O vacancy with added N near the amorphous SiO<sub>2</sub>/amorphous InGaZnO<sub>4</sub> interface, at a depth of 1.3 Å in amorphous InGaZnO<sub>4</sub> from interface 1
functional: TASK
remark: one site in one model; shallow levels aren't counted; the passivant doesn't stay bonded at the defect; includes a wider rearrangement of the stack
stable charge state at the a-InGaZnO<sub>4</sub> VBM: 4 e
stable charge q with the Fermi energy at the amorphous InGaZnO<sub>4</sub> conduction-band edge: -1 e